Simulation summary

chalcopyrite cadmium tin arsenide, cadmium-site rhodium (Rh_Cd), 1 out of 8 / DFT (r2SCAN) / computed gap between filled and empty levels: 0.000 eV
PbSn₃Te₄ (Cmmm), neutral antisite tellurium on the tin sublattice (Te_Sn) (site 1 of 2), calculated in a cell of 32 atoms / SOGGA / computed gap between filled and empty levels: 0.000 eV
Ga₄Al₂P₃Sb₃ (Pm), neutral antisite gallium on the antimony sublattice (Ga_Sb) (next to 1 Al and 3 Ga), calculated in a cell of 24 atoms / rev-vdW-DF2 / computed gap between filled and empty levels: 0.000 eV
Ti3InN (R-3m), Se substituting for N, 1 in 7 / SCAN+rVV10 / computed gap between filled and empty levels: 0.000 eV